Computed values

According to harmonic transition-state theory on RPBE//rev-vdW-DF2, the reaction Ni(tmeda)Cl* + Al(CH3)2Cl2* → Ni(tmeda)(CH3)Cl* + Al(CH3)Cl2* on Al-terminated Ni2Al3(10-11) (tmeda: tetramethylethylenediamine) (remark: a bond is so stretched that an adsorbate may be little more than its pieces; the barrier may be far too high, as the path may not begin at the reactant's lowest pose; further bonds break past the saddle) has a log10 k_b (s⁻¹ per site, unit coverages) at 300 °C of -3.9.
According to harmonic transition-state theory on RPBE//rev-vdW-DF2, Cl loss from adsorbed SiH3Cl to give SiH3* and Cl* on the Ni/Si termination of NiSi(111) after preadsorption of 2.6 PF3/nm² (surface cell area 1.16 nm²) has a log10 k_b (s⁻¹ per site, unit coverages) at 300 °C of -5.2.
At the harmonic transition-state theory on r²SCAN+rVV10//rev-vdW-DF2 level, cleavage of Si2H6* into SiH3SiH2* + H* on a CoSi2(111) slab terminated by Si and pre-covered by 1.8 PF3 per nm² (surface cell area 1.12 nm²) (remark: the same calculation in rev-vdW-DF2 missed its lab check on clean surfaces' barriers; an adsorbed state may be short-lived; the barrier may be far too high, as the top wasn't joined to the reactant; no saddle, as the path falls straight to the products) shows a log10 k_b (s⁻¹ per site, unit coverages) at 300 °C of 1.0.
At the harmonic transition-state theory on r²SCAN+rVV10//rev-vdW-DF2 level, the elementary step SiH3CH3* → SiH2CH3* + H* on the Si termination of TaSi2(10-12) at 7.9 nm⁻² Br precoverage (surface cell area 1.53 nm²) (remark: the same calculation in rev-vdW-DF2 missed its lab check on clean surfaces' barriers; the surface itself rearranges; the layer rearranges into a higher form than its reference, and a lower one may exist; the layer has a lower arrangement that the search missed; may include a further rebuilding of the surface; only an estimate, as no saddle converged) shows a log10 k_b (s⁻¹ per site, unit coverages) at 300 °C of 4.8.
According to harmonic transition-state theory on r²SCAN+rVV10//rev-vdW-DF2, the reaction Pt(MeCp)(CH3)3* + O* → Pt(cyclo[C(CH2)CHCHCHCH])(CH3)3* + OH* on Pt(111) (remark: the same calculation in rev-vdW-DF2 missed its lab check on barriers; an adsorbate's ring lies on the surface, and has nearly left its metal) has a log10 k_b (s⁻¹ per site, unit coverages) at 300 °C of -4.3.
According to harmonic transition-state theory on RPBE//rev-vdW-DF2, the decomposition of Al(CH3)3* to Al(CH3)2* + CH3* on F-covered Al/Ir-terminated IrAl(110) at 9.8 F/nm² (surface cell area 1.02 nm²) (remark: the surface itself rearranges; an adsorbed state may be short-lived; the layer rearranges into a higher form than its reference, and a lower one may exist; the layer has a lower arrangement that the search missed; the search may have missed a lower arrangement of the layer; may include a further rebuilding of the surface; an earlier saddle may be higher) has a log10 k_b (s⁻¹ per site, unit coverages) at 300 °C of -1.1.
At the harmonic transition-state theory on RPBE//rev-vdW-DF2 level, RuH(PF3)4(ads) → Ru(PF3)4(ads) + H(ads) on the Ru(0001) surface shows a log10 k_b (s⁻¹ per site, unit coverages) at 300 °C of 8.3.
At the harmonic transition-state theory on RPBE//rev-vdW-DF2 level, the reaction Ir(C2H4)2(acac)* + O* → Ir(C2H4)2* + CH3C(O)2CHC(CH3)O* on Ir(100) (acac: acetylacetonate) (remark: a bond is so stretched that an adsorbate may be little more than its pieces; the path may rise further; only an estimate, as no saddle converged) shows a log10 k_b (s⁻¹ per site, unit coverages) at 300 °C of -2.3.
At the harmonic transition-state theory on RPBE//rev-vdW-DF2 level, the reaction SiH3Cl* → SiH2Cl* + H* on Si-terminated PtSi(011) (axes b < a < c) precovered with 3.8 CH2CHCH2 per nm² (surface cell area 1.58 nm²) shows a log10 k_b (s⁻¹ per site, unit coverages) at 300 °C of 3.9 and a log10(s_r) at 300 °C, with s_r the reactive sticking coefficient without blocking by the layer of -12.2.
At the harmonic transition-state theory on optB88-vdW//rev-vdW-DF2 level, Ti(CH3)Cl(a) → TiCl(a) + CH3(a) on Al-terminated Al3Ti(110) with 5.7 adsorbed Al(CH3) per nm² (surface cell area 1.4 nm²) (remark: the same calculation in rev-vdW-DF2 missed its lab check on clean surfaces' barriers; the layer rearranges into a lower form than its reference; the layer has a lower arrangement that the search missed; the saddle has no imaginary mode on a rigid slab; the search may have missed a lower arrangement of the layer) shows a log10 k_b (s⁻¹ per site, unit coverages) at 300 °C of 5.2.
According to harmonic transition-state theory on optB88-vdW//rev-vdW-DF2, the reaction I2* → 2 I* on Mo/Si-terminated tetragonal MoSi2(110) (remark: the same calculation in rev-vdW-DF2 missed its lab check on barriers; no saddle, as the path falls straight to the products; a reactant or product has no intact minimum) has a log10 k_b (s⁻¹ per site, unit coverages) at 300 °C of -5.4.
At the harmonic transition-state theory on rev-vdW-DF2 level, the reaction CH2CHCHC* → CHCHCHC* + H* on Al/Cu-terminated θ-CuAl2(101) (remark: this method missed its lab check on barriers) shows a log10 k_b (s⁻¹ per site, unit coverages) at 300 °C of 6.7.